Calculated properties

## a-Si<sub>3</sub>N<sub>4</sub> with 4.3 NH<sub>2</sub>/nm² and 4.3 NH/nm², reaction Mo(CO)6 → Mo(CO)5* + CO at a full inhibitor layer of trichloro(propyl)silane (bound by Si(nPr)Cl3 + H* → SiC3H7Cl2* + HCl; 2.6 per nm²), 1.16 nm² cell, gas at 10 Pa
transition-state theory on r²SCAN+rVV10 results
remark: not checked against measurements; its edge-sharing tetrahedra may be unusually reactive; one patch of a glass that a learned potential made; the slab has a lower form; with estimated vibrations
Arrhenius activation energy of the surface reaction starting from the adsorbed state at 250 °C: 2.37 eV
log10 of the forward prefactor in s⁻¹ at 250 °C, with the adsorbed state as the initial state: 12.2
common logarithm of the forward reaction rate coefficient (per second, from the adsorbed state) at 250 °C: -10.6
log10(k<sub>rev</sub>/s⁻¹) at 250 °C: 5.3
log10 of the reaction probability at 250 °C: -22.3